Computed values

Q: What does DFT-PBEsol give for ordered Cs₀.₅Rb₀.₅GeCl₃ (space group Pm) (uniaxial [100] strain of +0.8%)?
A: The volume is 31.3 A^3/atom.

Task: estimate the PET-OMAD-S (machine-learned potential) result for ordered K₀.₅Li₀.₅Te (space group P6₃/mmc) (at 2 GPa).
Answer: volume 30.8 A^3/atom